DFT results

With TASK, we obtain for interstitial H near the interface of SiO2 on the polar faces of 4H-SiC (1.5 Å into the amorphous SiO2 from interface 2, the C face, (000-1), of 4H-SiC against SiO2, bonded to 2 O at charge +1, bonded to 1 O at charge -1) (remark: one site in one model; a metastable level in HSE06; includes a wider rearrangement of the stack; the H stays a proton, with its electrons on the stack's own atoms; not converged with the cell's size; its depth differs with its charge; the same calculation in HSE06 missed its lab check) a transition level above valence band of 4H-SiC (0/-1) of 0.84 eV.